Formula	Symmetry	Case	Functional	Result
BaCaSc4O8	F-43m, #216	-	RPA@r2SCAN	enthalpy of formation -3.57 eV per atom
Ru2Ni3	Immm, #71	-	PET-OMat-S (machine-learned potential)	softest optical mode frequency at q = 0 (negative if unstable) 113.2 cm-1
K2TiN2	P-3m1, #164	+1.2% (0001) biaxial strain	r2SCAN+rVV10	average volume per atom 18.5 A^3/atom
MnPdNiGa	I-4m2, #119	+2% (001) biaxial strain	SCAN	magnetic moment 1.13 μB per atom
BaAu2SiS3Se	P1, #1	-	SCAN	calculated energy gap 1.20 eV
ZrSe2	R-3m, #166	-	rev-vdW-DF2	average volume per atom 26.0 A^3/atom
BaSrY2O5	P-1	-0.75% biaxial strain in the (001) plane	HSE06	calculated direct gap E_g,dir 4.714 eV
CsCrTe2	R3m, #160	under 1.5 GPa	HSE06	calculated energy gap 1.06 eV
RhB2	Pmmn, #59	-	SG4	average volume per atom 9.0 A^3/atom
BaCaHgAs2	Cmc21, #36	-	r2SCAN	reciprocal of the direction-averaged inverse hole effective mass 0.198 m_0
ZrTi3O8	Pm	-1.2% uniaxial strain along [010]	WC	reciprocal of the direction-averaged inverse hole effective mass 1.536 m_0
Ti2TaMoNi2	P4mm, #99	-	PBEsol	enthalpy of formation -0.25 eV per atom
Ti3NbCN2	Imm2, #44	-	MS-B86bl	calculated energy gap 0.00 eV
PbGe2SeTe2	I4/mmm	-	r2SCAN	calculated direct gap E_g,dir 0.559 eV
VCrMo2C2N2	P-3m1, #164	lattice fixed to that of TiCrMo2C2N2	r2SCAN	near-Fermi-level density of states (DOS, window half-width ≈ 0.4 eV) 0.410 states/eV per atom
Pb6SSeTe4	Cm, #8	-3% (100) biaxial strain, out-of-plane dimension fixed	PBEsol	calculated direct gap E_g,dir 0.172 eV